Ni₂CoW₂Si₄ (space group Imm2) was studied in DFT (r2SCAN), where its density of states within about 0.4 eV of the Fermi energy equals 0.457 states/eV per atom, its Voigt–Reuss–Hill shear modulus equals 77.46 GPa, its Hill-averaged Young's modulus equals 205.8 GPa, its Poisson's ratio (Voigt–Reuss–Hill average) equals 0.328, its polycrystalline P-wave velocity equals 5.904 km s⁻¹ and its transverse wave speed cT in a polycrystalline solid equals 2.986 km s⁻¹.
Within DFT-PBEsol, the (112̄0) facet of GaBNP (space group P3m1) (thickness t = 4.8 Å) is found to have a valence band maximum below the vacuum level of 5.46 eV.
The (10-10) surface of Rb2AgCoCl6 (space group P-3m1) (11.8 Å film) was studied in DFT (r2SCAN), where its electron affinity equals 4.03 eV.
La3Y3P2S4 (space group Cm) was studied in DFT-PBEsol, where its density of states within about 0.4 eV of the Fermi energy equals 0.399 states/eV per atom and its ΔH_mix relative to Y₃PS₂ (C2/m) and La₃PS₂ (C2/m) equals 16.36 meV per atom.
Within vdW-DF-cx, a free-standing 2D crystal of CdCl₂ (space group R3̄m) (3-layer slab) is found to have a valence band maximum below the vacuum level of 8.02 eV.
Within DFT (r2SCAN), a neutral missing Au atom (VAu) (site 1 of 4) in ZnAu₉Mg₂ (space group P4/mmm) (calculated in a cell of 24 atoms) is found to have a density of states within about 0.4 eV of the Fermi energy of 0.259 states/eV per atom.
Within DFT-PBEsol, a neutral missing Te atom (VTe) (site 2 of 2) in GaY₈Sb₃Te₄ (space group R3̄m) (calculated in a cell of 32 atoms) is found to have a density of states within about 0.4 eV of the Fermi energy of 0.383 states/eV per atom.
Within hybrid DFT (HSE06), substitutional Ge on the Al site (GeAl) in AlZnCuBa (space group R3m) (1/8 substitution) is found to have an energy of substitution of -0.13 eV.
The (11-20) surface of CdHg3Te4 (space group R3m) (11.5 Å film) was studied in Stillinger-Weber (force field), where its surface energy equals 0.46 J/m².
Within DFT (r2SCAN), SrAg2GaSi (space group I4mm) is found to have a min. optical phonon freq. at Γ (imag. as negative) of 65.04 cm^-1.
Within DFT (r2SCAN), the (0 0 1) facet of NbTi₂Si₆ (space group C222) (thickness t = 13.1 Å) is found to have an average nearest-neighbor distance of 2.566 Å, an extent of the slab's atomic coordinates along the surface normal of 11.01 Å and a min. internuclear distance of 2.513 Å.
In₂Sc₂S (space group R3̄m) was studied in DFT (LDA), where its density of states within about 0.2 eV of the Fermi energy equals 0.665 states/eV per atom.
Within DFT-PBEsol, PdMoWV (space group I4mm) is found to have a Voigt–Reuss–Hill shear modulus of 93.42 GPa, a Hill-averaged Young's modulus of 249.2 GPa, a ΔH_mix relative to V₂MoPd (P4/nmm) and W₂MoPd (P4/nmm) of 7.479 meV per atom, a Poisson's ratio (Voigt–Reuss–Hill average) of 0.334, a polycrystalline P-wave velocity of 5.505 km s⁻¹ and a transverse wave speed cT in a polycrystalline solid of 2.749 km s⁻¹.
The (110) surface of YWC2 (space group Pnma) (4.3 Å film) was studied in HSE12s+SOC, where its calculated VBM–CBM gap equals 0.00 eV.
Within DFT-PBEsol, the (1 1 0) facet of XA-type AlFeMn₂ (thickness t = 4.0 Å) (remark: doubtful) is found to have an average nearest-neighbor distance of 2.283 Å, an extent of the slab's atomic coordinates along the surface normal of 2.692 Å and a min. internuclear distance of 2.190 Å.
Within WC, the (0 0 1) facet of SnCaF₆ (space group Fm3̄m) (thickness t = 4.2 Å) is found to have a calculated Eg (direct) of 5.374 eV.
Within DFT (r2SCAN), a neutral H interstitial in YbCu4Cd (space group F-43m) (24-atom cell) (remark: doubtful: the average over energy may be far from the value at the Fermi level itself, and can even change the other way) is found to have a density of states within about 0.4 eV of the Fermi energy of 1.884 states/eV per atom.
Substitutional Hf on the Sc site (HfSc) in GaFe₄Sc (space group F4̄3m) (1/4 substitution) was studied in hybrid DFT (HSE06), where its density of states within about 0.4 eV of the Fermi energy equals 0.405 states/eV per atom, its spin polarization around the Fermi energy equals -23.42 %, its total spin magnetic moment of the cell equals 41.79 Bohr magnetons and its maximum local spin moment equals 2.977 Bohr magnetons.
The (101̄0) facet of HfK₂H₆ (space group P6̄2m) (thickness t = 5.4 Å) was studied in DFT (r2SCAN), where its surface energy equals 0.47 J/m².
Within PET-MAD-S 1.6 (machine-learned potential), IrSrSi (space group P4/nmm) (remark: doubtful: it relaxed to a cell whose proportions differ from the given one's by over 8%) is found to have a mean atomic volume of 22.9 Å^3/atom.
Within HISS, the (11-20) surface of ScInN2 (space group P3m1) (5.3 Å film) is found to have a calculated Eg (direct) of 2.310 eV.
Within hybrid DFT (HSE06), substitutional Nb on the Zr site (NbZr) (next to 6 S) in a sheet of ordered Hf₀.₆Zr₀.₄S₁.₆Te₀.₄ (1/4 substitution) is found to have a calculated energy separation between the highest filled and lowest empty states of 0.000 eV.
Within DFT-PBEsol, Al₃BAs₄ (space group Cm) is found to have a mean atomic volume of 20.4 Å^3/atom.
Within DFT-PBEsol, the (112̄0) facet of ordered Sn₀.₂Ge₀.₈S₀.₆Te₀.₄ (space group R3m) (thickness t = 4.0 Å) is found to have a surface energy of 0.23 J/m².
Co on a lattice site (CoCu) in Cu (space group Fm3̄m) (dopant: Co, 3.7%) was studied in DFT (r2SCAN), where its a equals 3.583 Å, its mean distance between the dopant and its 12 nearest neighbours equals 2.534 Å and its ΔV_atom/V_atom equals 0.246 %.
Substitutional Sc on the Y site (ScY) (next to 1 Sn, 6 Y and 7 Zn) in SnZn₅Y₆ (space group Immm) (dopant: Sc, 8.33%) was studied in r2SCAN+D3(BJ), where its density of states within about 0.4 eV of the Fermi energy equals 0.653 states/eV per atom.
Within PET-MAD-S 1.6 (machine-learned potential), Al₇Ga₆Sr₂Si (space group P1) (large pair separation) is found to have a pair binding energy (negative = bound) of -0.060 eV.
Substitutional Te on the Cl site (TeCl) in KO₂Cl (space group Cmcm) (1/8 substitution) was studied in r2SCAN0, where its calculated maximum bandgap in the neighbourhood of the Fermi energy equals 2.921 eV, its calculated energy separation between the highest filled and lowest empty states equals 2.921 eV, its total spin magnetic moment of the cell equals 1 Bohr magnetons and its maximum local spin moment equals 0.419 Bohr magnetons.
Within hybrid DFT (HSE06), the (1 1 0) facet of ordered CdS₀.₅Se₀.₅ (space group I4₁/amd) (thickness t = 3.9 Å) is found to have a calculated Eg (direct) of 1.846 eV.
Substitutional I on the Se site (I_Se) (3-fold site) in VTaNa₂Se₄ (space group P6̄m2) (1/16 substitution) was studied in DFT (LDA) (remark: doubtful), where its total spin magnetic moment of the cell equals 1.015 Bohr magnetons and its maximum local spin moment equals 1.335 Bohr magnetons.
Within r2SCAN+rVV10, substitutional Al on the Co site (AlCo) in Pd₃CoSi₄ (space group Pm) (1/4 substitution) is found to have an energy of substitution of 1.74 eV.
A neutral Ni-on-As antisite (NiAs) (5-fold site) in CuNi₄Y₂As₃ (space group P4̄m2) (calculated in a cell of 30 atoms) was studied in hybrid DFT (HSE06) (remark: doubtful: the average over energy may be far from the value at the Fermi level itself, and can even change the other way), where its density of states within about 0.4 eV of the Fermi energy equals 0.377 states/eV per atom.